Calculated properties

Task: estimate the PBEsol ΔSCF on r2SCAN+rVV10 geometries result for a surface Ru atom (bonded to 9 Ru, and to N of the adsorbate; level with the adsorbate-free surface's top heavy atom; one of 2 alike) beside intact adsorbed N2H4 on bare Ru(0001) (coverage 0.99 per nm²).
Answer: core-level Ru 3d5/2 binding energy (from the Fermi level, calibrated to one measured line) 279.85 eV and core-level Ru 3d5/2 binding-energy shift (relative to the substrate's own line) -0.14 eV

Task: estimate the RPBE ΔSCF on r2SCAN+rVV10 geometries result for a surface Ru atom (bonded to H, 6 Al and 4 Ru, and to Si of the adsorbate; 0.1 Å above the adsorbate-free surface's top heavy atom) beside reacted SiHCl3 (split into Cl2Si (on Ru), H (on Ru) and Cl (on Al and Ru)) on bare RuAl(110) surface (coverage 1.00 per nm²) (remark: its lab check passed, but had no case like this; its calibration, in a metal, may not carry over; other products may be lower).
Answer: core-level Ru 3d5/2 binding energy (from the Fermi level, calibrated to one measured line) 278.98 eV